First-principles data

crystal, symmetry, method, G-modulus [GPa], E [GPa], observed
Bi3NaSe5, "C2/m, monoclinic", r²SCAN+rVV10, 19, 49, -
In3Cu3AgLuSi4S16, "P-4, tetragonal", DFT-r2SCAN, 18, 47, -
bcc W, -, DFT-r2SCAN, 162, 417, "shear modulus = 160 GPa (298 K, annealed), Young's modulus = 410 GPa (bcc, 293 K)"
Co3Fe4Si, "R-3m, rhombohedral", DFT-r2SCAN, 114, 287, -
tetragonal SnO, -, DFT-r2SCAN, 25, 62, -
La5NSe4, "C2/m, monoclinic", DFT-r2SCAN, 41, 103, -
Bi2Mg6O9, P-3, DFT-r2SCAN, 28, 65, -
GaTc3Sc2, "P63/mmc, hexagonal", DFT-PBEsol, 58, 157, -
Cs6O3Te2, "Pm-3m, cubic", r²SCAN+rVV10, 11, 29, -
Zn2VO4, Imma, r²SCAN+U, 63, 168, -
Al34GdBN36, "P3m1, trigonal", DFT-r2SCAN, 124, 307, -
OsWNb3TiB4, "Pm, monoclinic", DFT-r2SCAN, 192, 470, -